First-principles data

formula; system; theory; remark; log10 of the reactive sticking coefficient at 300 °C, neglecting site blocking by the layer
reaction Ru(EtCp)2* → Ru(EtCp)* + (EtCp)* on Ru(10-15) precovered with 11.8 H per nm²; A = 1.69 nm²; harmonic transition-state theory on rev-vdW-DF2; "this method missed its lab check on clean surfaces' barriers; may be too fast, as any rise to the separated fragments isn't counted"; 0.0
CH3CH(CH3)OH(ad) → CH3CH(CH2)OH(ad) + H(ad) on Cp/Mo(110) (Cp precoverage 2.3 × 10¹⁴ cm⁻²); A = 1.75 nm²; harmonic transition-state theory on RPBE//rev-vdW-DF2; "any barrier to entering the layer is left out; may be too fast, as any rise to the separated fragments isn't counted"; -16.1
Rh(acac)(CO)2* → Rh(CH3C(O)CHC(CH2)O)(CO)2* + H* on Rh(111) with a CO precoverage of 7.6 per nm²; 1.57 nm² cell, acac: acetylacetonate; harmonic transition-state theory on RPBE//rev-vdW-DF2; "the barrier may be far too high, as the path may not begin at the reactant's lowest pose; may be too fast, as any rise to the separated fragments isn't counted"; -30.5